Nb, relaxed using the r2SCAN functional; LAK + Boltzmann transport with a constant mean free path (remark: not checked against measurements); transverse Lorentz-force magnetoresistance Δρ/ρ (mean over three axes, B × MFP = 100 T nm): 0.17 %; transverse Lorentz-force magnetoresistance Δρ/ρ (mean over three axes, B × MFP = 1000 T nm): 9.0 %; orbital Δρ_∥/ρ_0 averaged over three axes at Bℓ = 100 T·nm: 0.082 %; orbital Δρ_∥/ρ_0 averaged over three axes at Bℓ = 1000 T·nm: 2.9 %
amorphous MoO₃, OH coverage 4.1 nm⁻² (native MoOx model), reaction O-H* + HfCp(OMe)3 → O-Hf(C5H5)(OMe)2* + MeOH (HfCp(OMe)3 = (cyclopentadienyl)trimethoxohafnium), supercell area 1.46 nm², p_gas = 10 Pa; transition-state theory on optB88-vdW//r²SCAN+rVV10 (remark: r2SCAN+rVV10 missed its lab check on sticking probabilities; an upper limit; from a constrained structure, not a true saddle; includes a rearrangement of the surface; one patch of a glass that a learned potential made; with estimated vibrations); Arrhenius activation energy E_a with the adsorbed state as initial state, T = 250 °C: 0.84 eV; log10(k/s⁻¹) from the adsorbed state at 250 °C: 5.5
zinc-blende BP [F-43m], interstitial Cr, neutral; r²SCAN + T-matrix and Boltzmann transport (remark: this method missed its lab check); lattice thermal conductivity κ_L (300 K, 1e17 defects/cm³): 471 W/(m K); lattice thermal conductivity at 300 K for a defect concentration of 1 × 10¹⁸ cm⁻³: 456 W/(m K); lattice thermal conductivity κ_l (300 K, 1e19 defects/cm³): 361 W/(m K); phonon thermal conductivity at 300 K and a defect density of 1 × 10²⁰ cm⁻³: 174 W/(m K); k_L (300 K, defect conc. 1e21 cm⁻³): 61.4 W/(m K)
formation of the GaF⁺/NH₂⁻ ion pair in electron collisions with free GaF(NH₂) molecules; CCSD(T)//ωB97X-D3(BJ) (remark: not checked against measurements); thermodynamic threshold energy at 0 K: 11.09 eV